AgSe2NbO7 (Cmcm), Sb substituting for Se, 1 in 8 / r2SCAN+D3(BJ) / lattice constant a: 10.80 Å / lattice constant b: 7.763 Å / lattice constant c: 7.298 Å / mean distance from the doped site to its 3 nearest neighbours: 1.994 Å / change in volume per atom: 0.514 %
Bi3LiO4At2 (C2), Cl-on-O substitution, on 1 of 12 sublattice sites / DFT (r2SCAN) / lattice constant a: 5.764 Å / lattice constant b: 13.82 Å / lattice constant c: 5.804 Å / mean distance from the doped site to its 4 nearest neighbours: 2.730 Å / change in volume per atom: 5.760 %